DFT results

Q: What does Boltzmann equation in r2SCAN give for Zn3BeSe4 (space group P-4m2) (temperature: 300)?
A: The average lattice thermal conductivity at 300 K (r2SCAN) is 11.9 W m-1 K-1, the smallest principal value of the lattice thermal conductivity tensor at 300 K from the Boltzmann transport equation with r²SCAN is 8.58 W m-1 K-1, the max-to-min anisotropy ratio of the phonon thermal conductivity at 300 K from r²SCAN BTE calculations is 1.58, the average phonon linewidth-to-frequency ratio at 300 K from the Boltzmann transport equation with r2SCAN is 0.98 % and the r2SCAN BTE coherent share of κ_lat at 300 K is 2.20 %.

Q: What does Boltzmann equation in r2SCAN give for LiAl2PN4 (space group Pmn21) (temperature: 300)?
A: The average lattice thermal conductivity at 300 K (r2SCAN) is 78.4 W m-1 K-1, the smallest principal value of the lattice thermal conductivity tensor at 300 K from the Boltzmann transport equation with r²SCAN is 73.96 W m-1 K-1, the max-to-min anisotropy ratio of the phonon thermal conductivity at 300 K from r²SCAN BTE calculations is 1.10, the average phonon linewidth-to-frequency ratio at 300 K from the Boltzmann transport equation with r2SCAN is 0.29 % and the r2SCAN BTE coherent share of κ_lat at 300 K is 0.33 %.

Q: What does Boltzmann equation in r2SCAN give for half-Heusler TaIrSn (temperature: 300)?
A: The average lattice thermal conductivity at 300 K (r2SCAN) is 21.5 W m-1 K-1, the smallest principal value of the lattice thermal conductivity tensor at 300 K from the Boltzmann transport equation with r²SCAN is 21.47 W m-1 K-1, the max-to-min anisotropy ratio of the phonon thermal conductivity at 300 K from r²SCAN BTE calculations is 1.00, the average phonon linewidth-to-frequency ratio at 300 K from the Boltzmann transport equation with r2SCAN is 0.31 % and the r2SCAN BTE coherent share of κ_lat at 300 K is 0.28 %.

Q: What does Boltzmann equation in r2SCAN give for YOF (space group C2/c) (temperature: 300)?
A: The average lattice thermal conductivity at 300 K (r2SCAN) is 2.23 W m-1 K-1, the smallest principal value of the lattice thermal conductivity tensor at 300 K from the Boltzmann transport equation with r²SCAN is 2.16 W m-1 K-1, the max-to-min anisotropy ratio of the phonon thermal conductivity at 300 K from r²SCAN BTE calculations is 1.08, the mean relative phonon linewidth at 300 K (r2SCAN) is 3.6 % and the r2SCAN BTE coherent share of κ_lat at 300 K is 38.00 %.